zinc selenide (ZnSe), H at an interstitial site, in the lowest form on its migration path
functional: DFT (r2SCAN)
remark: not checked against measurements
minimum principal component of the elastic dipole tensor, charge state +1, Fermi level at the valence band maximum (positive for expansion): 5.4 eV
middle eigenvalue of the elastic dipole tensor, charge state +1, E_F at the valence band maximum (positive for lattice expansion): 5.4 eV
largest principal elastic dipole component, q = +1, Fermi level referenced to and set at the VBM (positive sign for lattice dilation): 7.8 eV

AlN(0001) with three NH2 and one NH3 per four surface Al atoms, reaction N-H* + HfCp(NMe2)3 → N-Hf(NMe2)3* + CpH (HfCp(NMe2)3 = (cyclopentadienyl)tris(dimethylamido)hafnium), 1.00 nm² cell
functional: rev-vdW-DF2//r²SCAN+rVV10
remark: r2SCAN+rVV10 missed its lab check on barriers; a lower path may exist; the polar slab has an unscreened field
activation barrier from the adsorbed state: 3.16 eV
E_TS − E(separated reactants): 2.49 eV

bare tetragonal SrTiO3(001), TiO2-ended, etch step Cl2(g) → Cl (on 1 O and 1 Ti) + Cl (on 1 Ti) (Cl2 breaking its Cl-Cl bond), 1.21 nm² cell
functional: r²SCAN+rVV10
remark: not checked against measurements; a lower path may exist
activation energy from the adsorbed state: 0.31 eV
transition-state energy vs. reactants at infinite separation: -0.36 eV
reverse barrier: 0.84 eV

clean Si(001)-2×1, band of the antisymmetric Si-H stretch of SiH3 bonded to Ge (2 modes per cell) at the reacting site after the step SiH4(g) → SiH3* + H* (at neighbouring atoms of two dimers in one row (bare Ge and bare Ge)), 2.4 nm² cell
functional: DFT-PBEsol
remark: not checked against measurements; the product may have lower forms
integrated IR absorption intensity per cell, polarised along the surface normal: 3.8 km/mol